First-principles data

V$_2$Ca$_2$SrO$_8$ (R$\bar{3}$) / r²SCAN / frequency of the highest polar LO mode: 975 cm^-1
ScNaP$_2$S$_6$ (Fdd2) / r²SCAN / frequency of the highest polar LO mode: 613 cm^-1
MnK$_2$S$_2$ (Ibam) / r2SCAN+rVV10 and HSE06 / frequency of the highest polar LO mode: 330 cm^-1
TaTiLaO$_6$ (C2) / r²SCAN / frequency of the highest polar LO mode: 794 cm^-1
tetragonal TiBaN2 (P4/nmm) / r²SCAN / frequency of the highest polar LO mode: 820 cm^-1
V9S8 (P1) / r2SCAN+U and HSE06 / frequency of the highest polar LO mode: 392 cm^-1
PdBr$_2$ (C2/c) / r2SCAN and r2SCAN+rVV10 / frequency of the highest polar LO mode: 264 cm^-1
ZnBaF$_4$ (Cmc2$_1$) / r²SCAN / frequency of the highest polar LO mode: 499 cm^-1
Sr2YCu2CoO7 (Ima2) / r2SCAN+U and HSE06 / frequency of the highest polar LO mode: 717 cm^-1
TaCu$_2$AgS$_4$ (P$\bar{4}$2m) / r²SCAN / frequency of the highest polar LO mode: 410 cm^-1
mozartite CaMnSiO$_5$H / r2SCAN+U and HSE06 / frequency of the highest polar LO mode: 2620 cm^-1
InLa$_5$Te$_8$ (I$\bar{4}$) / r2SCAN and r2SCAN+rVV10 / frequency of the highest polar LO mode: 163 cm^-1